## Cd2Zn3S2Se3(100) surface (space group Imm2, No. 44), 8.0 Å thick film
r2SCAN meta-GGA results
E_surf: 0.40 J m-2

## WPt2Ni2(001) surface (space group C2/m, No. 12), 8.6 Å thick film
optB88-vdW results
remark: doubtful: it includes the strain energy of another functional's geometry
E_surf: 2.53 J m-2

## KPbBi(10-10) surface (space group P6_3mc, No. 186), 16.1 Å thick film
SevenNet-l3i5 (machine-learned potential) results
E_surf: 0.25 J m-2

## Mg2Rh2Si(100) surface (space group P4/mbm, No. 127), 12.1 Å thick film
HSE06 hybrid DFT results
remark: doubtful: it includes the strain energy of another functional's geometry
E_surf: 1.99 J m-2